DFT results

crystal	case	functional	remark	thermodynamic transition level ε(+3/+1) relative to the valence band maximum of amorphous Hf0.5Zr0.5O2 [eV]
near-interfacial V_O defect with one H atom added, a-Hf0.5Zr0.5O2 on a-SiO2	in the amorphous Hf0.5Zr0.5O2, 0.3 Å away from interface 1	HSE06	one site in one model; the passivant doesn't stay bonded at the defect; includes a wider rearrangement of the stack; this method missed its lab check	2.58